Computed values

Compound, Symmetry, System, Method, Remark, Result
CuY2Ge6, Amm2, "r2SCAN-relaxed structure, b < a < c", DFT (r2SCAN), -, ⟨vF⟩ 7.84 ×10⁵ m/s
unsupported 8-cation-layer HfO2 (112) slab cleaved from the tetragonal P42/nmc phase, -, "indexing cell 3.6 Å × 3.6 Å × 5.2 Å, H2O uptake of 4 per 36 Å² per side", r²SCAN+rVV10, not checked against measurements; it may have no barrier to the lower form; only metastable, average bond length of 3-fold coordinated surface O 2.06 angstrom; mean QTAIM charge of surface O with 3 nearest-neighbour cations -1.31 e; ⟨M–OH⟩ bond length for surface OH on 1 metal center 2.01 angstrom; mean Bader charge of surface μ_1-OH -0.67 e; mean d(M–OH) for surface OH bonded to 2 cations 2.16 angstrom; mean QTAIM charge of surface OH with 2 nearest-neighbour cations -0.69 e
germanium-doped wurtzite Al0.75Sc0.25N (12.5% of the cation sites) with 4.17% compensating cation vacancies, -, "fully relaxed, single Al28Sc12Ge6N48 SQS, single domain", DFT (r2SCAN), not checked against measurements, "piezoelectric constant e33 2.15 C m⁻²; piezoelectric constant e31 -0.45 C m⁻²; piezoelectric constant e15 -0.25 C m⁻²; e31,f -1.39 C m⁻²"
"e + SiHClBr → Cl + SiHBr+ + 2e (dissociative ionization, gas phase)", -, -, B2GP-PLYP-D3(BJ)//ωB97X-D3(BJ), not checked against measurements, 0 K thermochemical threshold energy 12.22 eV
vacuum-separated ZrO2 (001) slab containing 6 cation layers and constructed from the monoclinic structure (space group P21/c), -, with 2 adsorbed HF per face in a 27 Å² surface unit cell, HSE06 on r²SCAN+rVV10 geometries, this method missed its lab check; sensitive to the arrangement of H; the k-mesh can miss a band edge, E_vac − E_VBM(bulk) averaged over both surfaces 8.11 eV
clean W(110) surface, -, "reaction HfCpCl3 → C5H4Cl3Hf* + H* (by C-H scission; HfCpCl3 = trichloro(cyclopentadienyl)hafnium) at a full inhibitor layer of bis(dimethylamino)dimethylsilane (bound by SiMe2(NMe2)2 → SiC4H12N* + C2H6N*; 1.3 per nm²), A = 1.48 nm² per cell", r²SCAN+rVV10, "not checked against measurements; the inhibitors move aside, over an unknown barrier", "ETS relative to the separated reactants 0.80 eV; activation energy from the adsorbed state 1.37 eV; ΔETS, inhibited minus uninhibited surface, each at its best site 3.70 eV; ΔE_rxn (separated reactants → adsorbed products) -0.11 eV"
amorphous-phase InGaZnO4, -, "In atom (bonded to 6 O; to 5 O without the defect; 3.95 Å from the defect) at interstitial H (charge -1; as H on metal; nearest metals Ga at 1.6 Å, In at 2.1 Å, In at 2.7 Å, Zn at 3.3 Å and In at 3.4 Å)", DFT (r2SCAN), "not checked against measurements; a learned potential made the glass; usually not the lowest form at this charge; without the cell's charged background, about 0.2 eV higher per unit of positive charge; with the core hole its sign may differ", "initial-state contribution to the In 1s binding energy shift from the average over In atoms in the defect-free film 0.04 eV; initial-state contribution to the In 1s binding energy shift, referenced to the same atom with no defect present -0.03 eV"
cubic CeO2, -, O-site N, r²SCAN with HSE06 band edges, r2SCAN misplaces the host's 4f levels; the host's gap may be too narrow; this method missed its lab check, E(+4/+2) - E_VBM 1.37 eV; E_CBM - E(+4/+2) 2.26 eV